r²SCAN run on Hf2NiAsP (P63/mmc, no. 194) finished: elastic stiffness C11 = 294 GPa, elastic stiffness C12 = 144 GPa, elastic stiffness C13 = 112 GPa, elastic stiffness C33 = 201 GPa, elastic stiffness C44 = 98.1 GPa
r2SCAN+rVV10 run on Cs4MnAs2S8 (P-1) finished: elastic stiffness C11 = 29.2 GPa, elastic stiffness C12 = 11.2 GPa, elastic stiffness C13 = 16.2 GPa, elastic stiffness C22 = 34.1 GPa, elastic stiffness C23 = 8.6 GPa, elastic stiffness C33 = 30.7 GPa
r²SCAN run on Ca8ZnSn2 (C2/m, no. 12) finished: elastic stiffness C46 = -0.8 GPa
r²SCAN run on V4W2Al3 (P-1) finished: elastic stiffness C45 = 22.1 GPa, elastic stiffness C46 = 33.5 GPa, elastic stiffness C56 = 6.0 GPa